| Compound | Symmetry | Case | expt. | Method | Electron affinity (EA) [eV] |
|---|---|---|---|---|---|
| MgO (magnesium oxide) | #225 | (001) face, 16.8 Å film | MgO (Fm-3m): electron affinity 1 eV | GGA-PBEsol | 1.52 |